Calculated properties

Ta7BiO19 in P-6c2, no. 188
functional: r2SCAN+rVV10
G: 50 GPa
E-modulus: 138 GPa